DFT results

* one F atom replacing one O atom in a-InGaZnO4 at a reduced density of 4.75 g/cm³, O site, d(O–Ga) = 1.84, 2.02 Å, d(O–In) = 2.25 Å and d(O–Zn) = 2.35 Å in the defect-free cell: HISS (remark: a learned potential made the glass; not checked against measurements; one site in one model) reaction energy for filling the oxygen vacancy with ½F2 (charge state 0 → +1, Fermi level at the CBM, negative if favorable) -4.89 eV